Computed values

Crystal, Symmetry, Method, States at the Fermi level [per eV per atom]
Ba3CuAu3, Imm2, r2SCAN, 0.65
WRh2Cu, Pmmn, r2SCAN, 0.42
CaLaGaGe, Amm2, r2SCAN, 0.38
Ag4Zn2F9, C2/c, r2SCAN, 0.50